{"formula": "NbRuIr2", "sg": "P4/mmm", "xc": "HISS+SOC", "calculated Eg [eV]": 0.0}
{"formula": "TaCuGa2", "sg": "P4/mmm, no. 123", "xc": "PBEsol", "electron-phonon resistivity at 300 K [μΩ cm]": 8}
{"formula": "Na2In3Br4Cl", "sg": "C2/m, no. 12", "xc": "mBEEF", "remark": "doubtful: it includes the strain energy of another functional's geometry", "energy of mixing ΔE_mix (reference states: Na2In3Br5 and Na2In3Cl5, both in space group C2/m) [meV/atom]": 7.833}
{"formula": "MgCd3S4", "sg": "P3m1", "xc": "PBEsol", "lowest zone-center optical phonon frequency (negative if imaginary) [1/cm]": 34.87, "ε∞ (isotropic average)": 5.612, "n_avg (long-wavelength limit, mean over directions)": 2.369}
{"formula": "AgAl", "sg": "Pmma, no. 51", "xc": "SOGGA", "DOS within ~0.4 eV of EF [states/eV per atom]": 0.211}
{"formula": "CsK2LiCl4", "sg": "Cmmm, no. 65", "xc": "LDA (VWN)", "calculated Eg [eV]": 4.4}
{"formula": "BaCaS2", "sg": "P6_3/mmc, no. 194", "xc": "MACE-MPA-0+D3(BJ) (machine-learned potential)", "formation energy per atom [eV atom⁻¹]": -2.2}
{"formula": "In2Ga2PAs3", "sg": "P3m1, no. 156", "xc": "HSE06", "unit-cell edge length a [Å]": 4.117, "cell parameter along the c axis [Å]": 13.62, "mass density [g/cm³]": 5.189, "average nearest-neighbour interatomic distance [Å]": 2.496, "shortest center-to-vertex distance in the As coordination polyhedron [Å]": 2.460, "longest As–X distance (X = first-shell neighbor) [Å]": 2.643}